First-principles data

PET-OMat-S+D3(BJ) (machine-learned potential) run on 1T-hafnium disulfide finished: formation energy from the elements = -1.71 eV/atom
DFT-PBEsol run on LaBi2GaBr3 in P4/mmm, no. 123 finished: formation energy from the elements = -0.68 eV/atom
DFT (LDA) run on CaCO, (100) film, approximately 9 Å thick, with Si on the outermost C sites finished: near-Fermi-level density of states (DOS, window half-width ≈ 0.2 eV) = 0.552 states/eV per atom
r2SCAN+D3(BJ) run on lithium bismuthide in P63/mmc, no. 194, (0001) face, t_film = 8.5 Å finished: ionization potential = 3.16 eV [measured: Li3Bi (Fm-3m): ionisation energy 3.6 eV (photoemissive threshold)]